First-principles data

Co(CO)2(NO) adsorbed on the Co/Si-terminated CoSi2(110) surface; rev-vdW-DF2; minimum adsorbate–surface N–Si distance: 1.80 Å; minimum adsorbate–surface O–Si distance: 1.74 Å; longest cobalt-carbon bond length in the adsorbate: 1.96 Å